Simulation summary

With derived from G0W0@HSE06, we obtain for Na11BiSn4O16 [P2] (start: HSE06) a widening of HSE06's gap by G0W0 of 1.40 eV.